Task: estimate the DFT (PBEsol) result for wurtzite AlN (space group P63mc).
Answer: max. Γ phonon freq. (computed cell) 715.4 cm-1